Calculated properties

With r²SCAN+rVV10, we obtain for the reaction HF(g) → F(surface) + 1/2 H2(g) on initially bare 4H-SiC(11-20), after adsorbing 14.9 F per nm² (1.07 nm² cell) (remark: this method missed its lab check on metals; a rebuilt layer, which a real surface needn't reach) a mean reaction energy (from zero up to this coverage) of -1.66 eV.